{"formula": "Sr₃AuSn₃", "sg": "No. 12", "xc": "r²SCAN", "volume [Å³ per atom]": 31.2}